Calculated properties

| Compound | Symmetry | System | Functional | Energy of formation [eV/atom] |
|---|---|---|---|---|
| AgInSe0.5Te1.5 | I-42d, tetragonal | substitutionally disordered alloy | r2SCAN+rVV10 | -0.4 |
| Ni0.083Cu0.917Nb2O6 | Pbcn | random alloy | r2SCAN+U | -2.5 |
| VNbGaC | P6_3/mmc, hexagonal | substitutionally disordered alloy | r²SCAN | -0.6 |
| Rh0.062Cd0.938Se | P6_3mc, hexagonal | substitutionally disordered alloy | r2SCAN+rVV10 | -0.7 |